According to r2SCAN with HSE06 band edges, oxygen-site boron (B(O)) in zincite (zinc oxide) (remark: a further charge may be stable) has a most positive stable charge state of 5 e. According to r2SCAN molecular dynamics, the O knock-on in IGZO (InGaZnO4) (layered, Ga/Zn-ordered structure, axes b < a < c, bonded to 3 In and 1 Zn, 182-atom cell at 0 K, kicked about 3° off [001], 60° from pointing at a bonded neighbour, on a line that passes 1.7 Å from the Zn atom 4.1 Å ahead, one trajectory after a recoil of 14.3 eV) (remark: may be off, as a trajectory didn't conserve energy well) has an E_pot(t = 314.17 fs) − E_pot(perfect crystal) of 8.47 eV and an E_pot(t = 467.92 fs) − E_pot(perfect crystal) of 8.10 eV.